compound; space group; system; theory; remark; theoretical band gap [eV]
ZrSn2S5Se; #156; +1.6% biaxial strain in the (0001) plane, other dimensions held; HSE06+D3(BJ); -; 1.53
B4PAsSb2; Pmm2; at 6 GPa; DFT-PBEsol; doubtful: the gap is so narrow that the bands may be crossed or inverted; 0.08